First-principles data

Formula & Space group & Case & Method & Result \\
\hline
TbMoB4 & Pbam & at 600 K & DFT-r2SCAN & a-axis lattice thermal conductivity 12 W/m·K; LTC along the b-axis 12 W/m·K; lattice part of the thermal conductivity along c 16 W/m·K \\
InAlB$_2$O$_6$ & R-3, No. 148 & - & DFT-r2SCAN & F$_{vib}$(50 K) 106 meV atom⁻¹; F$_{vib}$(100 K) 106 meV atom⁻¹; F$_{vib}$(200 K) 101 meV atom⁻¹; F$_{vib}$(298 K) 91 meV atom⁻¹; F$_{vib}$(600 K) 32 meV atom⁻¹; F$_{vib}$(1000 K) -95 meV atom⁻¹ \\
GaZrSbO6 & P42nm & - & DFT-r2SCAN & rms displacement of Ga along c at 298 K 0.055 Å; rms thermal displacement of Ga atoms normal to the c axis at 298 K 0.067 Å; rms displacement of Zr along c at 298 K 0.054 Å; rms thermal displacement of Zr atoms normal to the c axis at 298 K 0.069 Å; rms displacement of Sb along c at 298 K 0.048 Å; rms thermal displacement of Sb atoms normal to the c axis at 298 K 0.055 Å \\
spodiosite-type Ca$_2$PO$_4$Cl & - & - & DFT-r2SCAN & single-axis rms displacement u$_{rms}$ (Ca, 0 K) 0.049 Å; single-axis rms displacement u$_{rms}$ (P, 0 K) 0.040 Å; single-axis rms displacement u$_{rms}$ (O, 0 K) 0.058 Å; single-axis rms displacement u$_{rms}$ (Cl, 0 K) 0.059 Å \\